Computed values

1. YFeRuGe2 [I-4m2]: r²SCAN ħω_p 2.54 eV, √⟨v_F²⟩ 2.86 ×10⁵ m/s, ρ0 × λ 24.2 ×10⁻¹⁶ Ω m², lowest free-carrier plasma energy 2.52 eV, max. plasma freq. 2.54 eV, figure of merit ρλ along the optimal transport axis 23.6 ×10⁻¹⁶ Ω m²
2. AuCu3Sr2 [Fmmm]: r²SCAN ħω_p 4.56 eV, √⟨v_F²⟩ 7.31 ×10⁵ m/s, ρ0 × λ 18.1 ×10⁻¹⁶ Ω m², lowest free-carrier plasma energy 3.98 eV, max. plasma freq. 4.89 eV, figure of merit ρλ along the optimal transport axis 15.7 ×10⁻¹⁶ Ω m²
3. CoFeSi2 [P2_1]: r²SCAN ħω_p 1.00 eV, √⟨v_F²⟩ 1.68 ×10⁵ m/s, ρ0 × λ 102 ×10⁻¹⁶ Ω m², lowest free-carrier plasma energy 0.85 eV, max. plasma freq. 1.10 eV, figure of merit ρλ along the optimal transport axis 70.1 ×10⁻¹⁶ Ω m²
4. Rh2CeAs2 [P4/nmm]: r²SCAN ħω_p 2.90 eV, √⟨v_F²⟩ 3.12 ×10⁵ m/s, ρ0 × λ 19.9 ×10⁻¹⁶ Ω m², lowest free-carrier plasma energy 2.19 eV, max. plasma freq. 3.20 eV, figure of merit ρλ along the optimal transport axis 16.2 ×10⁻¹⁶ Ω m²
5. Ca2Ni3GaSi4 [P-4m2]: r²SCAN ħω_p 5.01 eV, √⟨v_F²⟩ 6.35 ×10⁵ m/s, ρ0 × λ 12.7 ×10⁻¹⁶ Ω m², lowest free-carrier plasma energy 3.76 eV, max. plasma freq. 5.53 eV, figure of merit ρλ along the optimal transport axis 10.6 ×10⁻¹⁶ Ω m²
6. Sn6Mg5Y [C2/m]: r²SCAN ħω_p 5.32 eV, √⟨v_F²⟩ 8.45 ×10⁵ m/s, ρ0 × λ 15.7 ×10⁻¹⁶ Ω m², lowest free-carrier plasma energy 3.14 eV, max. plasma freq. 6.14 eV, figure of merit ρλ along the optimal transport axis 12.1 ×10⁻¹⁶ Ω m²
7. Pt12AgZn3 [P4/mmm]: r²SCAN ħω_p 5.21 eV, √⟨v_F²⟩ 4.36 ×10⁵ m/s, ρ0 × λ 8.82 ×10⁻¹⁶ Ω m², lowest free-carrier plasma energy 5.05 eV, max. plasma freq. 5.29 eV, figure of merit ρλ along the optimal transport axis 8.45 ×10⁻¹⁶ Ω m²
8. Ga3Ti4Sc2C3 [C2/c]: r²SCAN ħω_p 2.78 eV, √⟨v_F²⟩ 3.55 ×10⁵ m/s, ρ0 × λ 23.1 ×10⁻¹⁶ Ω m², lowest free-carrier plasma energy 1.59 eV, max. plasma freq. 3.28 eV, figure of merit ρλ along the optimal transport axis 16.8 ×10⁻¹⁶ Ω m²